Within r2SCAN, Ba2BiNbO6 [P4/mmm] (remark: doubtful: it includes the strain energy of another functional's geometry) is found to have a formation energy per atom of -2.58 eV/atom.
Within MACE-MPA-0 (machine-learned potential), AuAlCr4S8 [F-43m] is found to have a formation energy per atom of -0.70 eV/atom.
Within LDA, ReSTe [P-6m2] (remark: doubtful: it includes the strain energy of another functional's geometry) is found to have a formation energy per atom of -0.06 eV/atom.
Within r2SCAN, PdAg₂H₄ [I4/mmm] (remark: doubtful: it includes the strain energy of another functional's geometry) is found to have a formation energy per atom of 0.17 eV/atom.